Simulation summary

At the r2SCAN+rVV10 level, tetragonal (P42/nmc) ZrO2 with Gd on 6.25% of the cation sites, Si on 3.12% of the cation sites and compensating vacancies on 1.56% of the O sites (stress-free, one quasi-random Zr29Gd2SiO63 cell) (remark: this method missed its lab check) shows an E − E_Pca2_1 of -35.5 meV per formula unit.
According to r2SCAN meta-GGA, Sn-substituted Hf0.5Zr0.5O2 (monoclinic, P21/c) with a Sn cation fraction of 12.5% (unstressed, disorder represented by a single Hf14Zr14Sn4O64 quasirandom cell) (remark: not checked against measurements) has an E − E_Pca2_1 of -44.4 meV per formula unit.